We ran revTPSS on Al6PAs2Sb3 in P3m1 (+0.75% biaxial strain in the (0001) plane) and found that its calculated smallest direct gap is 0.496 eV.